Calculated properties

Ga3AlO6 in Pna2_1
functional: r2SCAN+rVV10
energy of formation: -2.4 eV/atom

Fe2CoAu in P4/nmm, (001) surface plane, slab: large
functional: DFT-r2SCAN
adsorption energy of F by r2SCAN: 0.57 eV

CaSb2Br2 in R-3m
functional: evGW0 from r2SCAN
least direct gap by evGW0: 2.53 eV

Co2Ni13 in P-1
functional: DFT-r2SCAN
volume: 11 Å³/atom

cubic ScN
functional: r2SCAN+rVV10
density: 4.33 g/cm³
energy above competing phases: -289 meV/atom
cohesive energy: 6.76 eV/atom
experiment: density 4.21 g/cm³ (cubic, theoretical (fully dense) density), cohesive energy 6.7 eV per atom (rock-salt)

ScNiAl2 in Cmcm
functional: r2SCAN+rVV10
energy of formation: -0.7 eV/atom

AgCdBeAlS4 in Pc
functional: DFT-HSE06
calculated least direct gap: 3.39 eV

TaWCN in Cm
functional: DFT-r2SCAN
bulk modulus: 374 GPa

Ra6AgS5 in Cmcm, (151) surface plane
functional: r2SCAN+rVV10
work function: 1.8 eV

Sr10Ca2Ga4Al10O32Te in I-4, (100) surface plane
functional: DFT-r2SCAN
remark: perhaps lowered by a distortion
surface energy: 1.2 J/m2

Co2MnSn in Fm-3m, (110) surface plane, slab: large
functional: RPBE
adsorption energy of O by RPBE: -0.44 eV

CsCuS in Cmcm
functional: rev-vdW-DF2
volume: 33 Å³/atom

PbAsO2Cl in P2_12_12_1
functional: the study of doping limits (r2SCAN, against HSE06's band edges)
n-type doping limit below the conduction-band bottom: 1.55 eV
p-type doping limit above the valence-band top: 1.34 eV

Co2Ni5Ga4Sb4 in C2/m
functional: r2SCAN+rVV10
net moment: 0.0 μB/atom

Sr4Ru7Sb8 in Pmma
functional: DFT-r2SCAN
density: 7.52 g/cm³
energy above competing phases: 56 meV/atom
cohesive energy: 4.30 eV/atom
states at Fermi level: 0.33 per eV per atom

NaLa23V7O44(PO4) in Pm
functional: DFT-HSE06
energy of formation: -3.3 eV/atom

PdTi7Si16O48 in P1, (100) surface plane
functional: DFT-r2SCAN
remark: may be polar
surface energy: 0.6 J/m2

Ir4B5 in P6_3/mmc
functional: DFT-r2SCAN
density: 14.63 g/cm³
energy above competing phases: 70 meV/atom
cohesive energy: 6.77 eV/atom
states at Fermi level: 0.38 per eV per atom

Y10Rh3Pd27 in I4/m
functional: DFT-r2SCAN
net moment: 0.0 μB/atom

Ba4CaZnSe2O12 in R-3m, (10-17) surface plane
functional: DFT-r2SCAN
remark: may be polar
surface energy: 0.9 J/m2

BaHfSi3O9 in P321
functional: DFT-r2SCAN
density: 4.73 g/cm³
energy above competing phases: 70 meV/atom
cohesive energy: 6.67 eV/atom

LaBi2Cu3O3S3 in Pmmn
functional: DFT-HSE06
calculated band gap: 2.1 eV

TaNiB2 in Cmcm, (111) surface plane
functional: DFT-r2SCAN
surface energy: 2.9 J/m2

C15 ZrMo2 in Fd-3m
functional: DFT-r2SCAN
shear modulus: 60 GPa
Young's modulus: 165 GPa
experiment: shear modulus 66.1 GPa (C15 Laves, polycrystal, sample with 5% Mo, corrected for porosity, ultrasonic pulse-echo)